Calculated properties

crystal & functional & remark & result \\
\hline
melt-quenched amorphous arsenic-antimony-selenium-sulfur (15 at.% As, 6 at.% Sb, 17 at.% Se and 62 at.% S) & r2SCAN with HSE06's shift & a learned potential made the glass; this method failed a lab check: Tauc gap, between like materials & computed Tauc band gap 1.794 eV \\
amorphous Al47Si24Y19Ti10 oxide & r2SCAN with HSE06's shift & a learned potential made the glass & computed Tauc band gap 4.811 eV; refractive index n at λ = 633 nm 1.748 \\
melt-quenched amorphous Si30.2Sr14.2O17.8N37.8 & r2SCAN with HSE06's shift & a learned potential made the glass & computed Tauc band gap 4.337 eV; refractive index n at λ = 633 nm 1.905 \\
melt-quenched amorphous Mg/Al-doped SiO2 (9 cation % Mg and 6 cation % Al) & r2SCAN with HSE06's shift & a learned potential made the glass & computed Tauc band gap 7.071 eV; refractive index n at λ = 633 nm 1.490 \\
melt-quenched amorphous Al-La-Ta-O (cation ratio Al:La:Ta = 58:29:13) & r2SCAN with HSE06's shift & a learned potential made the glass & computed Tauc band gap 5.302 eV; refractive index n at λ = 633 nm 1.874 \\
amorphous Sn57Zn26Ge17 oxide & r2SCAN with HSE06's shift & a learned potential made the glass & computed Tauc band gap 2.416 eV; refractive index n at λ = 633 nm 2.018 \\
melt-quenched amorphous germanium-arsenic-tellurium-selenium (31 at.% Ge, 12 at.% As, 47 at.% Te and 10 at.% Se) & r2SCAN with HSE06's shift & a learned potential made the glass; this method failed a lab check: Tauc gap, between like materials & computed Tauc band gap 0.643 eV \\
amorphous Al73Si27 oxynitride with 26% N & r2SCAN with HSE06's shift & a learned potential made the glass & computed Tauc band gap 5.151 eV; refractive index n at λ = 633 nm 1.758 \\
melt-quenched amorphous Si24.7Sr9.4B3.7Y3.3O38.3N20.6 & r2SCAN with HSE06's shift & a learned potential made the glass & computed Tauc band gap 4.912 eV; refractive index n at λ = 633 nm 1.767 \\
melt-quenched amorphous Zr-Al-Hf-O (cation ratio Zr:Al:Hf = 48:32:20) & r2SCAN with HSE06's shift & a learned potential made the glass & computed Tauc band gap 5.354 eV; refractive index n at λ = 633 nm 2.045 \\
melt-quenched amorphous Hf-doped Al2O3 (5 cation % Hf) & r2SCAN with HSE06's shift & a learned potential made the glass & computed Tauc band gap 5.806 eV; refractive index n at λ = 633 nm 1.701 \\
melt-quenched amorphous Al24.8Si13.4O57.5N4.3 & r2SCAN with HSE06's shift & a learned potential made the glass & computed Tauc band gap 5.867 eV; refractive index n at λ = 633 nm 1.637 \\
amorphous Ti70Si15Ge9La6 oxide & r2SCAN with HSE06's shift & a learned potential made the glass & computed Tauc band gap 4.253 eV; refractive index n at λ = 633 nm 2.144 \\
melt-quenched amorphous Si35.2Ca6.7O20.3N37.8 & r2SCAN with HSE06's shift & a learned potential made the glass & computed Tauc band gap 4.856 eV; refractive index n at λ = 633 nm 1.870 \\
melt-quenched amorphous Hf-Si-Al-Zr-O (cation ratio Hf:Si:Al:Zr = 54:28:13:5) & r2SCAN with HSE06's shift & a learned potential made the glass & computed Tauc band gap 5.755 eV; refractive index n at λ = 633 nm 1.872 \\
melt-quenched amorphous Si27.7Al14.2O20.9N37.2 & r2SCAN with HSE06's shift & a learned potential made the glass & computed Tauc band gap 5.031 eV; refractive index n at λ = 633 nm 1.887 \\
melt-quenched amorphous Hf-doped Ta2O5 (17 cation % Hf) & r2SCAN with HSE06's shift & a learned potential made the glass & computed Tauc band gap 4.707 eV; refractive index n at λ = 633 nm 2.115 \\
amorphous Hf51Zr23Nb18Si8 oxide & r2SCAN with HSE06's shift & a learned potential made the glass & computed Tauc band gap 4.552 eV; refractive index n at λ = 633 nm 2.101 \\
amorphous Ge23Se68Te9 & r2SCAN with HSE06's shift & a learned potential made the glass; this method failed a lab check: Tauc gap, between like materials & computed Tauc band gap 1.578 eV \\
melt-quenched amorphous germanium-selenium-sulfur (10 at.% Ge, 76 at.% Se and 14 at.% S) & r2SCAN with HSE06's shift & a learned potential made the glass; this method failed a lab check: Tauc gap, between like materials & computed Tauc band gap 1.664 eV \\
melt-quenched amorphous In/Ga/Zn-doped SnO2 (11 cation % In, 6 cation % Ga and 6 cation % Zn) & r2SCAN with HSE06's shift & a learned potential made the glass & computed Tauc band gap 2.257 eV; refractive index n at λ = 633 nm 2.067 \\
melt-quenched amorphous arsenic-selenium (21 at.% As and 79 at.% Se) & r2SCAN with HSE06's shift & a learned potential made the glass; this method failed a lab check: Tauc gap, between like materials & computed Tauc band gap 1.521 eV \\
amorphous Ge11Se81S8 & r2SCAN with HSE06's shift & a learned potential made the glass; this method failed a lab check: Tauc gap, between like materials & computed Tauc band gap 1.680 eV \\
amorphous Zr54Y32Hf14 oxide & r2SCAN with HSE06's shift & a learned potential made the glass & computed Tauc band gap 5.081 eV; refractive index n at λ = 633 nm 2.124 \\
melt-quenched amorphous Si27.6Ba15.5O29N27.9 & r2SCAN with HSE06's shift & a learned potential made the glass & computed Tauc band gap 4.412 eV; refractive index n at λ = 633 nm 1.843 \\
melt-quenched amorphous Si23.7B10.5Al4.7O43.4N17.7 & r2SCAN with HSE06's shift & a learned potential made the glass & computed Tauc band gap 5.705 eV; refractive index n at λ = 633 nm 1.614 \\
melt-quenched amorphous Si37.6Ba3.3O20.1N39 & r2SCAN with HSE06's shift & a learned potential made the glass & computed Tauc band gap 4.721 eV; refractive index n at λ = 633 nm 1.840 \\
melt-quenched amorphous Al-Na-P-Si-O (cation ratio Al:Na:P:Si = 54:25:11:10) & r2SCAN with HSE06's shift & a learned potential made the glass & computed Tauc band gap 5.746 eV; refractive index n at λ = 633 nm 1.555 \\
melt-quenched amorphous Ta-La-Si-O (cation ratio Ta:La:Si = 61:25:14) & r2SCAN with HSE06's shift & a learned potential made the glass & computed Tauc band gap 4.847 eV; refractive index n at λ = 633 nm 2.037 \\
amorphous Si66B29Al5 oxide & r2SCAN with HSE06's shift & a learned potential made the glass & computed Tauc band gap 7.925 eV; refractive index n at λ = 633 nm 1.470 \\
melt-quenched amorphous B-La-Si-Ti-O (cation ratio B:La:Si:Ti = 62:24:7:7) & r2SCAN with HSE06's shift & a learned potential made the glass & computed Tauc band gap 4.584 eV; refractive index n at λ = 633 nm 1.742 \\
melt-quenched amorphous Al-Ti-B-Si-O (cation ratio Al:Ti:B:Si = 31:24:23:22) & r2SCAN with HSE06's shift & a learned potential made the glass & computed Tauc band gap 4.552 eV; refractive index n at λ = 633 nm 1.709 \\